DFT results

Ni8Cu3ZnGa2Ge5 (space group P1) by r²SCAN (remark: +0.27 eV and +0.06 eV on other faces) -> ΔE_CH3* (r2SCAN) 0.02 eV